Calculated properties

compound	symmetry	case	functional	average in-plane stress (σ_xx + σ_yy)/2 (tensile > 0) [GPa]
In₄AlGaSb₆	No. 156	under biaxial strain of -2.4% in the (0001) plane	PBE	-2.213